Formula & Symmetry & System & Theory & Remark & Formation energy [eV] \\
\hline
tetragonal Ag$_3$GeS$_4$ & I$\bar{4}$2m & neutral helium interstitial (He$_{i}$), 32-atom cell, μ$_i$ = μ$_i$(pure element) & r2SCAN+SOC & doubtful: it includes the strain energy of another functional's geometry & 0.65 \\